formula, symmetry, functional, remark, result
BaNd2FeS5, I4/mcm, DFT-r2SCAN, 4f levels left out; 4f moments left out, dE_g/dP 3.7 meV/GPa; calculated band gap volume deformation potential -0.25 eV; calculated volume deformation potential of the minimum direct band gap -0.29 eV; d(log moment)/d(log volume) 0.02; bulk modulus 66.7 GPa
Sc2WRh9, P4/mmm, DFT-r2SCAN, -, bandwidth of hyperbolic dispersion 0.00 eV; mean interband ε″ (800–2500 nm) 56